We ran MACE-MPA-0+D3(BJ) (machine-learned potential) on As2TeO6 (Cmce) and found that its energy of formation is -1.2 eV/atom.

We ran PET-OMAD-S (machine-learned potential) on Ba4Mg3Cd (P4/mmm) and found that its lowest optical phonon at the zone centre (negative if imaginary) is 36.73 cm⁻¹.

We ran r2SCAN on ZrCrIr6 (P4/mmm) and found that its volume is 15 Å³/atom.

When SnSb3 (R-3m) (uniaxial [11-20] strain of +2%, laterally clamped) is calculated with PBEsol, the computed band gap is 0.0 eV.

When Pb2Nb2O7 (C2/m) is calculated with PBEsol, the mean electron mass is 1.32 m_e.

When Ta8Ge (I4/mmm) is calculated with PET-OMat-S (machine-learned potential), the elastic constant C44 is 72.60 GPa, the Poisson's ratio (Hill average) is 0.377, the longitudinal speed of sound in a polycrystal is 3.950 km/s, the transverse speed of sound in a polycrystal is 1.754 km/s and the elastic Debye temperature is 225.0 K.

We ran PBEsol on MgAg2SiSSe3 (Cm) and found that its mean electron mass is 0.14 m_e.

When BaMgAgGa (R3m) is calculated with r2SCAN, the energy of formation is -0.3 eV/atom.

We ran r2SCAN on Sr2CuPAs (Cmc2_1) (remark: without LO-TO splitting) and found that its top optical phonon is 330 cm-1.

When GeBiSe (C2/m) is calculated with PET-MAD-S 1.6+D3(BJ) (machine-learned potential), the lowest optical phonon at the zone centre (negative if imaginary) is 36.17 cm⁻¹.

When Sr4AuZn3 (Pmm2) is calculated with r2SCAN, the elastic Debye temperature is 161.8 K.

We ran PBEsol on Ca4AgAuO6 (Cmcm) (at 20 gigapascals) (remark: doubtful: the result may have an error that comes from the set-up or the analysis) and found that its mean electron mass is 0.62 m_e.

When Au4Ga3Bi3 (P3m1) is calculated with PET-OMAD-S (machine-learned potential), the bulk modulus is 77 GPa.

When Cs2CeBr6 (P-3m1) is calculated with PBEsol, the elastic constant C33 is 18.85 GPa, the elastic constant C44 is 3.45 GPa and the Poisson's ratio (Hill average) is 0.304.

When VMoCr2C2 (Pm) is calculated with r2SCAN, the bulk modulus is 284 GPa.

When CoInAlSe4 (I-4) is calculated with vdW-DF-cx+U, the net moment is 0.4 μB/atom.

When Nb4Al3 (P6/mmm) is calculated with LDA (remark: doubtful: it includes the strain energy of another functional's geometry), the energy of formation is -0.3 eV/atom.

When TiV2Mo (Fm-3m) is calculated with LDA, the lowest optical phonon at the zone centre (negative if imaginary) is 165.8 cm⁻¹.

We ran PBEsol on HfZr2Pt4Bi4 (I-42m) and found that its energy of formation is -0.7 eV/atom.

When PdCu2In2 (R-3m) is calculated with r²SCAN+D3(BJ), the volume is 16 Å³/atom.

When BaMgPb (P4/nmm) is calculated with r2SCAN, the volume is 34 Å³/atom.

We ran PET-OMat-S (machine-learned potential) on Cd5Hg2Te7 (R3m) and found that its elastic constant C44 is 11.24 GPa, its Poisson's ratio (Hill average) is 0.328, its longitudinal speed of sound in a polycrystal is 2.907 km/s, its transverse speed of sound in a polycrystal is 1.470 km/s and its elastic Debye temperature is 147.8 K.

We ran r2SCAN on AgAu5In4Sb4 (P-1) (at 1.5 gigapascals) and found that its volume is 24 Å³/atom.

When In3AlN2As2 (Cm) is calculated with MS1, the density of states within about 0.2 eV of the Fermi level is 0.043 states/eV per atom.

When a sheet of Ge2Bi2S5 (with the lattice vectors of Ge2Bi2Se5) is calculated with TASK, the electron affinity is 5.1 eV.

When LaNi2B2C (I4/mmm) is calculated with PBEsol, the volume is 11 Å³/atom.

When MgLa2CrO6 (R-3) is calculated with revTPSS, the net moment is 0.2 μB/atom.

We ran LDA on Mo2NiCuAl6 (Amm2) (remark: doubtful: it includes the strain energy of another functional's geometry) and found that its energy of formation is -0.2 eV/atom.

When KCaSbBr2Cl4 (C2) is calculated with HSE06, the computed smallest direct gap is 4.179 eV.

When CoPtNi2Si5 (Imm2) (+1.5% (001) biaxial strain) is calculated with r2SCAN, the lattice constant a is 3.835 Å, the lattice constant b is 3.845 Å, the lattice constant c is 16.37 Å, the density is 7.042 g/cm³, the mean distance to the nearest neighbour is 2.306 Å and the shortest distance from Pt to its first shell of neighbours is 2.479 Å.

We ran HSE06 on Ba6SnO8 (Fm-3m) and found that its computed band gap is 2.9 eV.

We ran PET-OMAD-S (machine-learned potential) on La4Y2Ge3Se3 (P-1) and found that its energy of formation is -1.4 eV/atom.